Na2TiO3 (space group C2/m, no. 12) | HSE06 | calculated band gap 4.99 eV
Mg2Ti3NbSn2 (space group Pmm2, no. 25) | r²SCAN | calculated band gap 0.00 eV
MnCrO4 (space group P2/c, no. 13) | r2SCAN+U | calculated band gap 0.00 eV
TlOH (space group P-3m1, no. 164) | evGW0 | calculated band gap 3.45 eV